Calculated properties

Ru monomer on Cu(111) with a quarter of the first-layer atoms replaced by Pt by r²SCAN+rVV10 (remark: not checked against measurements; the added element's arrangement is assumed) => lowest hopping diffusion barrier 0.137 eV
one adsorbed P atom on an Ir(111) substrate by r²SCAN+rVV10 (remark: this method missed its lab check on barriers) => lowest hopping diffusion barrier 0.554 eV
one adsorbed W atom on an Mo(110) substrate by DFT (PBEsol) (remark: the same calculation in r2SCAN+rVV10 missed its lab check on barriers) => lowest hopping diffusion barrier 0.712 eV
Mo monomer on Ta(110) with a quarter of the first-layer atoms replaced by In by RPBE (remark: not checked against measurements; the added element's arrangement is assumed) => lowest hopping diffusion barrier 1.575 eV, exchange diffusion barrier with a surface atom 0.807 eV
single Ir atom adsorbed on the pristine β-Si3N4(0001) surface by HSE06//r²SCAN+rVV10 (remark: the same calculation in r2SCAN+rVV10 missed its lab check on barriers; the surface is metastable, as it has a lower form) => lowest hopping diffusion barrier 2.516 eV
single Ni adatom on θ-TaN(0001), with a full layer of NH in the places of the next N by r²SCAN+rVV10 (remark: this method missed its lab check on barriers; the slab's magnetism may be an artefact; an idealized termination) => lowest hopping diffusion barrier 0.739 eV
single F_ad on clean NiSi(010) (standard Pnma setting, b shorter than a and c) by RPBE (remark: the same calculation in r2SCAN+rVV10 missed its lab check on barriers; probably depends on the cell's size; the thin slab distorts; the surface is metastable, as it has a lower form) => lowest hopping diffusion barrier 1.030 eV, hopping diffusion barrier along the second easiest direction 2.016 eV
isolated Ni adatom on H-terminated Si(100)-(2×1) (one H per dimer atom) by rev-vdW-DF2 (remark: the same calculation in r2SCAN+rVV10 missed its lab check on barriers; the adatom is metastable, as it's lower once it enters or rearranges the surface; it lies within the top layers, so is no ordinary adatom) => lowest hopping diffusion barrier 1.243 eV, hopping diffusion barrier along the second easiest direction 1.347 eV